DFT results

Y8SiTe4S3 in R-3m | HSE06 | computed band gap with spin-orbit coupling 0.00 eV